Computed values

Q: What does AK13 give for In<sub>6</sub>P<sub>2</sub>As<sub>3</sub>Sb (P-4m2)?
A: The average electron effective mass is 0.06 m_e.

Q: What does rVV10 give for MgSc<sub>2</sub>Se<sub>4</sub> (R-3m)?
A: The average electron effective mass is 1.91 m_e.